DFT results

* freestanding (-201)-oriented film of θ-phase Al2O3 (C2/m, 6 cation layers thick), orientation given in the axes of a 11.8 × 2.9 × 5.6 Å cell, both faces clean: r²SCAN+rVV10 (remark: the same calculation in HSE06 missed its lab check; the k-mesh can miss a band edge) mean bulk-based ionization potential (IP) of the top and bottom surfaces 8.26 eV